First-principles data

At the DFT-PBEsol level, Al3Cu3MoNb (space group Pmm2, orthorhombic) shows an average volume per atom of 14.1 Å^3/atom.

At the rVV10 level, Sn4SSe6Te (space group P3m1) (+1.5% uniaxial strain along [11-20]) shows a theoretical Eg of 0.00 eV.